adsorbate-free amorphous HfO₂, MoO2Cl2 adsorbed on a full inhibitor layer of aniline (bound by aniline → C6H6N* + H*; 1.7 per nm²), less one molecule per cell,, A = 1.19 nm² per cell by transition-state theory on r²SCAN+rVV10 (remark: not checked against measurements; one patch of a glass that a learned potential made; the reference layer relaxed to a lower form; with estimated vibrations) -> molecular desorption activation energy from the local Arrhenius slope at 400 °C 2.10 eV, log10 of the frequency factor for molecular desorption in s⁻¹ at 400 °C 17.0, decadic logarithm of the molecular desorption rate constant in s⁻¹ at 250 °C -3.2, decadic logarithm of the molecular desorption rate constant in s⁻¹ at 400 °C 1.3, decadic logarithm of the molecular desorption rate constant in s⁻¹ at 550 °C 4.2
bare TiN(100), bis(cyclopentadienyl)nickel adsorbed on a full inhibitor layer of aniline (bound by aniline → C6H6N* + ½ H2; 4.5 per nm²), less one molecule per cell,, 1.78 nm² cell by transition-state theory on optB88-vdW//r²SCAN+rVV10 (remark: not checked against measurements; with estimated vibrations) -> molecular desorption activation energy from the local Arrhenius slope at 250 °C 0.74 eV, decadic logarithm of the molecular desorption rate constant in s⁻¹ at 150 °C 7.9, decadic logarithm of the molecular desorption rate constant in s⁻¹ at 250 °C 9.6, decadic logarithm of the molecular desorption rate constant in s⁻¹ at 350 °C 10.7
amorphous SiO₂ surface with an OH density of 4.1 nm⁻², hydridodimethylaluminium adsorbed on a full inhibitor layer of (dimethylamino)trimethylsilane (bound by SiMe3(NMe2) + H* → SiC3H9* + C2H7N; 2.8 per nm²), A = 1.45 nm² per cell by transition-state theory on ωB97M-V//r²SCAN+rVV10 (remark: not checked against measurements; one patch of a glass that a learned potential made; the slab has a lower form; with estimated vibrations) -> molecular desorption activation energy from the local Arrhenius slope at 250 °C 0.89 eV, decadic logarithm of the molecular desorption rate constant in s⁻¹ at 150 °C 9.0, decadic logarithm of the molecular desorption rate constant in s⁻¹ at 250 °C 11.1, decadic logarithm of the molecular desorption rate constant in s⁻¹ at 350 °C 12.4
bare (110) face of tungsten, MoCl5 adsorbed on a full inhibitor layer of FC6H4NH2 (bound by FC6H4NH2 → C6H5NF* + ½ H2; 2.7 per nm²), less one molecule per cell,, A = 1.48 nm² per cell by transition-state theory on optB88-vdW//r²SCAN+rVV10 (remark: not checked against measurements; with estimated vibrations) -> molecular desorption activation energy from the local Arrhenius slope at 400 °C 4.31 eV, decadic logarithm of the molecular desorption rate constant in s⁻¹ at 250 °C -22.9, decadic logarithm of the molecular desorption rate constant in s⁻¹ at 400 °C -13.6, decadic logarithm of the molecular desorption rate constant in s⁻¹ at 550 °C -7.8
model Ru native oxide: disordered RuO₂ overlayer on Ru(0001), 3.8 OH per nm², tris(acetylacetonato)ruthenium adsorbed, A = 1.57 nm² per cell by transition-state theory on rev-vdW-DF2//r²SCAN+rVV10 (remark: not checked against measurements; its electronic state is in doubt; one patch of a glass that a learned potential made) -> molecular desorption activation energy from the local Arrhenius slope at 250 °C 1.31 eV, decadic logarithm of the molecular desorption rate constant in s⁻¹ at 150 °C 5.7, decadic logarithm of the molecular desorption rate constant in s⁻¹ at 250 °C 8.7, decadic logarithm of the molecular desorption rate constant in s⁻¹ at 350 °C 10.7, decadic logarithm of the molecular desorption rate constant in s⁻¹ at 450 °C 12.2
bare (0001) face of ruthenium, tris(acetylacetonato)ruthenium adsorbed on a full inhibitor layer of aniline (bound by aniline → C6H6N* + ½ H2; 1.9 per nm²), A = 1.57 nm² per cell by transition-state theory on r²SCAN+rVV10 (remark: not checked against measurements; it binds more strongly between the inhibitors; rates may be too high at low temperature; with estimated vibrations) -> molecular desorption activation energy from the local Arrhenius slope at 250 °C 0.95 eV, log10 of the frequency factor for molecular desorption in s⁻¹ at 250 °C 19.6, decadic logarithm of the molecular desorption rate constant in s⁻¹ at 150 °C 8.3, decadic logarithm of the molecular desorption rate constant in s⁻¹ at 250 °C 10.5, decadic logarithm of the molecular desorption rate constant in s⁻¹ at 350 °C 11.9
bare Co(0001), trichloro(cyclopentadienyl)hafnium adsorbed, 0.84 nm² cell by transition-state theory on optB88-vdW//r²SCAN+rVV10 (remark: not checked against measurements) -> molecular desorption activation energy from the local Arrhenius slope at 250 °C 1.61 eV, decadic logarithm of the molecular desorption rate constant in s⁻¹ at 150 °C -1.0, decadic logarithm of the molecular desorption rate constant in s⁻¹ at 250 °C 2.7, decadic logarithm of the molecular desorption rate constant in s⁻¹ at 350 °C 5.2, decadic logarithm of the molecular desorption rate constant in s⁻¹ at 450 °C 6.9
(2×1)-O/Mo(110) with 1/2 ML of O at 3-fold sites, MoO2Cl2 adsorbed on a full inhibitor layer of aniline (bound by aniline → C6H6N* + ½ H2; 3.9 per nm²), less one molecule per cell,, A = 1.82 nm² per cell by transition-state theory on optB88-vdW//r²SCAN+rVV10 (remark: not checked against measurements; with estimated vibrations) -> molecular desorption activation energy from the local Arrhenius slope at 400 °C 1.76 eV, decadic logarithm of the molecular desorption rate constant in s⁻¹ at 250 °C 0.8, decadic logarithm of the molecular desorption rate constant in s⁻¹ at 400 °C 4.6, decadic logarithm of the molecular desorption rate constant in s⁻¹ at 550 °C 7.0
bare Cu(111), (1,3-cyclohexadiene)(methylcyclopentadienyl)iridium adsorbed, 0.88 nm² cell by transition-state theory on optB88-vdW//r²SCAN+rVV10 (remark: not checked against measurements) -> molecular desorption activation energy from the local Arrhenius slope at 250 °C 0.73 eV, decadic logarithm of the molecular desorption rate constant in s⁻¹ at 150 °C 8.5, decadic logarithm of the molecular desorption rate constant in s⁻¹ at 250 °C 10.2, decadic logarithm of the molecular desorption rate constant in s⁻¹ at 350 °C 11.3, decadic logarithm of the molecular desorption rate constant in s⁻¹ at 450 °C 12.1
amorphous Al₂O₃ surface with an OH density of 7.2 nm⁻², bis(acetylacetonato)dioxomolybdenum adsorbed on a full inhibitor layer of acetylacetone (enol) (bound by Hacac + OH* → C5H7O2* + H2O; 3.6 per nm²), A = 1.11 nm² per cell by transition-state theory on optB88-vdW//r²SCAN+rVV10 (remark: not checked against measurements; crowded by its periodic images; one patch of a glass that a learned potential made; the slab has a lower form; with estimated vibrations) -> molecular desorption activation energy from the local Arrhenius slope at 250 °C 0.94 eV, decadic logarithm of the molecular desorption rate constant in s⁻¹ at 150 °C 7.4, decadic logarithm of the molecular desorption rate constant in s⁻¹ at 250 °C 9.5, decadic logarithm of the molecular desorption rate constant in s⁻¹ at 350 °C 11.0
amorphous Ta2O5 with 4.7 OH per nm², carrying the product of O-H* + Ru(cymene)(chd) → O-Ru(cymene)(chd·H)*, H2 adsorbed, 1.27 nm² cell by transition-state theory on ωB97M-V//r²SCAN+rVV10 (remark: not checked against measurements; one patch of a glass that a learned potential made; the slab has a lower form) -> molecular desorption activation energy from the local Arrhenius slope at 250 °C 0.06 eV, decadic logarithm of the molecular desorption rate constant in s⁻¹ at 150 °C 12.6, decadic logarithm of the molecular desorption rate constant in s⁻¹ at 250 °C 12.8, decadic logarithm of the molecular desorption rate constant in s⁻¹ at 350 °C 12.9, decadic logarithm of the molecular desorption rate constant in s⁻¹ at 450 °C 12.9
Si(100)(2×1) saturated with one NH₂/H pair per dimer (all NH₂ on one side of the row), tetrakis(ethylmethylamido)hafnium adsorbed, A = 1.18 nm² per cell by transition-state theory on HSE06-D3(BJ)//r²SCAN+rVV10 (remark: not checked against measurements; crowded by its periodic images) -> molecular desorption activation energy from the local Arrhenius slope at 250 °C 0.94 eV, decadic logarithm of the molecular desorption rate constant in s⁻¹ at 150 °C 10.0, decadic logarithm of the molecular desorption rate constant in s⁻¹ at 250 °C 12.1